Simulation summary

Within r2SCAN, a slab cut parallel to the (100) plane of Ir2Ti2Y (≈8-Å-thick layer with the outermost Ir substituted by Rh, indices in the ordered crystal's lattice basis) is found to have a total magnetic moment per atom of 0.25 μB/atom.
Within HLE17, rhombohedral SmOF is found to have a total magnetic moment per atom of 1.67 μB/atom.
Within HSEsol, a slab cut parallel to the (100) plane of Ni6Sc2Si (≈8-Å-thick layer with the outermost Ni substituted by Co, indices in the ordered crystal's lattice basis) is found to have a total magnetic moment per atom of 0.54 μB/atom.
Within PBEsol+U+SOC, a (001) film of Ba2Sr2Zn (about 13 Å thick (on the ordered crystal's own axes), with Eu for the outermost Sr) is found to have a total magnetic moment per atom of 2.98 μB/atom.
Within HSE06, the (010) surface of VGaO3 in Cmcm (6.0 Å film) (remark: not the ground state) is found to have a total magnetic moment per atom of 0.40 μB/atom.
CuNi5 in #123 was studied in PBEsol, where its total magnetic moment per atom equals 0.47 μB/atom.
Within PBEsol+SOC, a (001)-oriented CoFe6 surface in #139 (d_slab = 9.8 Å) is found to have a total magnetic moment per atom of 2.51 μB/atom.
Ni2PtCoFe2 in #99 was studied in HISS, where its total magnetic moment per atom equals 1.71 μB/atom.
Within HSE06, a (010)-oriented AlCo3Mn2 surface in #65 (d_slab = 5.9 Å) is found to have a total magnetic moment per atom of 2.07 μB/atom.
Within HSE12s, SnCo4Sc5 in #123 (remark: doubtful) is found to have a total magnetic moment per atom of 0.18 μB/atom.
a (11-20)-oriented CuNiCo2 surface in #160 (d_slab = 4.9 Å) was studied in HSE06, where its total magnetic moment per atom equals 1.26 μB/atom.
Within PBEsol, W2Fe3V3Zr4 in #166 is found to have a total magnetic moment per atom of 0.19 μB/atom.